Computed values

non-crystalline Ta2O5 carrying 4.7 OH per nm² of surface, C atom (in C12H29N3Ta; bonded to 2 H, N and C; one of 4 alike) of the adsorbed product of the step O-H* + Ta(NtBu)(NEt2)3 → O-Ta(NtBu)(NEt2)2* + HNEt2, θ = 0.79 nm⁻² | PBEsol ΔSCF on r²SCAN+rVV10 geometries (remark: not checked against measurements; one small patch, and a learned potential made the glass; the surface is metastable, as it has a lower form; the product may have lower forms) | core-level C 1s binding-energy shift (relative to C bonded to 2 H, N and C in gaseous Ta(NtBu)(NEt2)3, a mean over 6 such atoms): -1.36 eV
wurtzite-structure AlN containing 8.33 at.% calcium and 8.33 at.% zirconium relative to total cations, (0001) film with εxx = εyy = -3% in the film plane, one Al40Ca4Zr4N48 SQS supercell, all dipoles reversed together via the layered hexagonal structure | r²SCAN+rVV10 | mean anion displacement relative to the cations: 1.282 angstrom | path-averaged effective charge of an anion: -2.92 e
HfO2 [Pca2_1, #29], vacancy-Y pair (VO–YHf), charge 0, spin 1/2, on the O site with 3 Hf at a mean 2.10 Å, about C1 symmetry, nucleus: O with 3 Hf at 2.02 to 2.21 Å, 4.02 Å from the atom with the most spin | PBEsol on HSE06 geometries (remark: the electron may be partly the host's own) | ¹⁷O Fermi contact term: -7.41 MHz | anisotropic ¹⁷O hyperfine coupling constant b (A∥ = a + 2b): -1.85 MHz | oxygen-17 quadrupole coupling constant (QCC): 1.56 MHz | atomic spin population (Voronoi partitioning): 0.036 electrons
β-Ga2O3 [C2/m, #12], Zn-Li pair (ZnGa–LiGa), charge 0, spin 1/2, on the Ga site with 4 O at a mean 1.84 Å and the Ga site with 4 O at a mean 1.84 Å, about C1 symmetry, nucleus: O with 2 Ga at 1.85 to 1.96 Å and 1 Zn at 1.94 Å, 2.28 Å from the atom with the most spin | HSE06 | spin-up minus spin-down p occupation in the atom's PAW sphere: 0.276 electrons